Within rigid-ion Morse (force field), O<sub>6</sub>Si<sub>2</sub>Sn in C222 (+3% biaxial strain in the (001) plane) is found to have an energy relative to the unstrained structure of 8.692 meV atom⁻¹ and a mean in-plane stress (negative in compression) of 2.748 GPa.

In6Ga6TeS2Se9 in P31m (+3.6% biaxial strain in the (0001) plane, other dimensions held) was studied in GLLB-SC, where its calculated bandgap equals 0.56 eV.